Calculated properties

formula  case  theory  remark  result
amorphous TiO2 with 4.1 OH per nm²  bis(ethylcyclopentadienyl)ruthenium adsorbed on a full inhibitor layer of acetic acid (bound by AcOH + OH* → C2H3O2* + H2O; 4.1 per nm²), 1.46 nm² cell  transition-state theory on r²SCAN+rVV10  not checked against measurements; one patch of a glass that a learned potential made; with estimated vibrations  activation energy of non-dissociative desorption at 250 °C (Arrhenius) 0.87 eV; log10 of the prefactor of molecular desorption in s⁻¹ at 250 °C 18.2; log10[k_des,mol (s⁻¹)] at 150 °C 7.9; log10[k_des,mol (s⁻¹)] at 250 °C 9.9; log10[k_des,mol (s⁻¹)] at 350 °C 11.2
methylated amorphous SiO2 with 2.8 Si-CH3/nm² and 1.4 OH/nm² (model of SiOCH)  TiBr4 adsorbed, in-plane cell area 1.45 nm²  transition-state theory on HSE06-D3(BJ)//r²SCAN+rVV10  not checked against measurements; one patch of a glass that a learned potential made; the slab may have a lower form  activation energy of non-dissociative desorption at 250 °C (Arrhenius) 0.65 eV; log10[k_des,mol (s⁻¹)] at 150 °C 9.7; log10[k_des,mol (s⁻¹)] at 250 °C 11.2; log10[k_des,mol (s⁻¹)] at 350 °C 12.2; log10[k_des,mol (s⁻¹)] at 450 °C 12.9
a-Al2O3 with an OH site density of 7.2 sites/nm²  SiCl4 adsorbed, in-plane cell area 1.11 nm²  transition-state theory on ωB97M-V//r²SCAN+rVV10  not checked against measurements; includes a surface proton's move; one patch of a glass that a learned potential made; the slab has a lower form  activation energy of non-dissociative desorption at 250 °C (Arrhenius) 0.84 eV; log10[k_des,mol (s⁻¹)] at 150 °C 6.9; log10[k_des,mol (s⁻¹)] at 250 °C 8.9; log10[k_des,mol (s⁻¹)] at 350 °C 10.1; log10[k_des,mol (s⁻¹)] at 450 °C 11.1
clean Cu(111)  bis(ethylcyclopentadienyl)ruthenium adsorbed on a full inhibitor layer of pivalic acid (bound by tBuCOOH → C5H9O2* + ½ H2; 3.4 per nm²), less one molecule per cell,, in-plane cell area 1.48 nm²  transition-state theory on optB88-vdW//r²SCAN+rVV10  not checked against measurements; the inhibitors move aside, over an unknown barrier; with estimated vibrations  activation energy of non-dissociative desorption at 250 °C (Arrhenius) 0.68 eV; log10[k_des,mol (s⁻¹)] at 150 °C 10.1; log10[k_des,mol (s⁻¹)] at 250 °C 11.7; log10[k_des,mol (s⁻¹)] at 350 °C 12.7
bare TiN(100)  MoOF4 adsorbed on a full inhibitor layer of acetic acid (bound by AcOH → C2H3O2* + ½ H2; 5.6 per nm²), 1.78 nm² cell  transition-state theory on rev-vdW-DF2//r²SCAN+rVV10  not checked against measurements; each molecule is taken to wait as the bound ion; its electronic state is in doubt; the adsorbed precursor is ionized, so this holds only at about one per cell; with estimated vibrations  activation energy of non-dissociative desorption at 400 °C (Arrhenius) 0.93 eV; log10[k_des,mol (s⁻¹)] at 250 °C 6.9; log10[k_des,mol (s⁻¹)] at 400 °C 9.0; log10[k_des,mol (s⁻¹)] at 550 °C 10.2
bare W(110)  tetrakis(dimethylamido)hafnium adsorbed on a full inhibitor layer of C6H6 (bound by C6H6 → C6H5* + ½ H2; 2.7 per nm²), 1.48 nm² cell  transition-state theory on rev-vdW-DF2//r²SCAN+rVV10  not checked against measurements; with estimated vibrations  activation energy of non-dissociative desorption at 250 °C (Arrhenius) 0.68 eV; log10[k_des,mol (s⁻¹)] at 150 °C 11.0; log10[k_des,mol (s⁻¹)] at 250 °C 12.6
NH2/NH-terminated amorphous Si3N4 (4.3 NH2/nm², 4.3 NH/nm²)  1,2-ethanedithiol adsorbed, in-plane cell area 1.16 nm²  transition-state theory on rev-vdW-DF2//r²SCAN+rVV10  not checked against measurements; one patch of a glass that a learned potential made; the slab has a lower form  activation energy of non-dissociative desorption at 250 °C (Arrhenius) 0.63 eV; log10[k_des,mol (s⁻¹)] at 150 °C 9.0; log10[k_des,mol (s⁻¹)] at 250 °C 10.4; log10[k_des,mol (s⁻¹)] at 350 °C 11.4; log10[k_des,mol (s⁻¹)] at 450 °C 12.1
amorphous Ta2O5 with 4.7 OH per nm²  HfCl4 adsorbed on a full inhibitor layer of aniline (bound by aniline + OH* → C6H6N* + H2O; 3.9 per nm²), less one molecule per cell,, 1.27 nm² cell  transition-state theory on r²SCAN+rVV10  not checked against measurements; one patch of a glass that a learned potential made; the slab has a lower form; with estimated vibrations  activation energy of non-dissociative desorption at 250 °C (Arrhenius) 1.14 eV; log10 of the prefactor of molecular desorption in s⁻¹ at 250 °C 17.8; log10[k_des,mol (s⁻¹)] at 150 °C 4.2; log10[k_des,mol (s⁻¹)] at 250 °C 6.8; log10[k_des,mol (s⁻¹)] at 350 °C 8.5
bare Mo(110)  tetrakis(dimethylamido)hafnium adsorbed on a full inhibitor layer of acetic acid (bound by AcOH → C2H3O* + O* + ½ H2; 3.9 per nm²), less one molecule per cell,, 1.54 nm² cell  transition-state theory on r²SCAN+rVV10  not checked against measurements; with estimated vibrations  activation energy of non-dissociative desorption at 250 °C (Arrhenius) 1.86 eV; log10 of the prefactor of molecular desorption in s⁻¹ at 250 °C 23.1; log10[k_des,mol (s⁻¹)] at 150 °C 0.9; log10[k_des,mol (s⁻¹)] at 250 °C 5.2; log10[k_des,mol (s⁻¹)] at 350 °C 8.0
a-HfO2 with an OH site density of 6.7 sites/nm²  (cyclopentadienyl)trimethoxohafnium adsorbed on a full inhibitor layer of bis(dimethylamino)dimethylsilane (bound by SiMe2(NMe2)2 + H* → SiC4H12N* + C2H7N; 1.7 per nm²), less one molecule per cell,, in-plane cell area 1.19 nm²  transition-state theory on r²SCAN+rVV10  not checked against measurements; one patch of a glass that a learned potential made; with estimated vibrations  activation energy of non-dissociative desorption at 250 °C (Arrhenius) 1.99 eV; log10 of the prefactor of molecular desorption in s⁻¹ at 250 °C 24.1; log10[k_des,mol (s⁻¹)] at 150 °C 0.4; log10[k_des,mol (s⁻¹)] at 250 °C 4.9; log10[k_des,mol (s⁻¹)] at 350 °C 8.0
clean Ru(0001)  RuO4 adsorbed on a full inhibitor layer of butylamine (bound by BuNH2 → C4H10N* + ½ H2; 2.5 per nm²), in-plane cell area 1.57 nm²  transition-state theory on r²SCAN+rVV10  not checked against measurements; with estimated vibrations  activation energy of non-dissociative desorption at 250 °C (Arrhenius) 5.29 eV; log10 of the prefactor of molecular desorption in s⁻¹ at 250 °C 17.7; log10[k_des,mol (s⁻¹)] at 150 °C -45.3; log10[k_des,mol (s⁻¹)] at 250 °C -33.3; log10[k_des,mol (s⁻¹)] at 350 °C -25.1
Cu native-oxide surrogate, Cu2O(100) with 5.6 bridging OH per square nanometer  tricarbonyl(trimethylenemethane)ruthenium adsorbed on a full inhibitor layer of acetic acid (bound by AcOH + OH* → C2H3O2* + H2O; 5.6 per nm²), less one molecule per cell,, in-plane cell area 1.43 nm²  transition-state theory on optB88-vdW//r²SCAN+rVV10  not checked against measurements; with estimated vibrations  activation energy of non-dissociative desorption at 250 °C (Arrhenius) 0.75 eV; log10[k_des,mol (s⁻¹)] at 150 °C 8.6; log10[k_des,mol (s⁻¹)] at 250 °C 10.3; log10[k_des,mol (s⁻¹)] at 350 °C 11.5
bare C54-TiSi2(001) slab  tricarbonyl(trimethylenemethane)ruthenium adsorbed on a full inhibitor layer of butanethiol (bound by BuSH → C4H9S* + H*; 5.1 per nm²), less one molecule per cell,, in-plane cell area 1.57 nm²  transition-state theory on optB88-vdW//r²SCAN+rVV10  not checked against measurements; the slab has a lower form; with estimated vibrations  activation energy of non-dissociative desorption at 250 °C (Arrhenius) 0.60 eV; log10[k_des,mol (s⁻¹)] at 150 °C 10.4; log10[k_des,mol (s⁻¹)] at 250 °C 11.8; log10[k_des,mol (s⁻¹)] at 350 °C 12.7
AlN(0001), with NH2 on three in four of the top Al atoms and NH3 on the rest  pyridine adsorbed, 1.00 nm² cell  transition-state theory on ωB97M-V//r²SCAN+rVV10  not checked against measurements; the polar slab has an unscreened field  activation energy of non-dissociative desorption at 250 °C (Arrhenius) 0.49 eV; log10[k_des,mol (s⁻¹)] at 150 °C 9.9; log10[k_des,mol (s⁻¹)] at 250 °C 11.1; log10[k_des,mol (s⁻¹)] at 350 °C 11.8; log10[k_des,mol (s⁻¹)] at 450 °C 12.3